Calculated properties

We ran r2SCAN-D4//ωB97X-D3(BJ) on the gas-phase dissociation IrH2F → IrHF + H (remark: not checked against measurements; a ground state's spin is unsure) and found that its energy required to break the bond at T = 0 K is 3.23 eV.